Simulation summary

At the PET-OMat-S (machine-learned potential) level, Co8 Ti1 Y3 (R3m) (at 5 GPa) shows a cell volume per atom of 13.8 Å3/atom. At the PBEsol level, Li1 Lu1 Ni1 Pb1 (F-43m) shows a cell volume per atom of 16.9 Å3/atom. At the MACE-MPA-0 (machine-learned potential) level, VMn2Ge (P4/mmm) shows a cell volume per atom of 12.3 Å3/atom. At the PET-OMat-S (machine-learned potential) level, Ag1 Cu2 Ga1 Te4 (Amm2) shows a cell volume per atom of 28.3 Å3/atom.